formula, space group, method, atomic volume [Å³ per atom]
Ni5Co2Mn2, C2/m, PBEsol, 11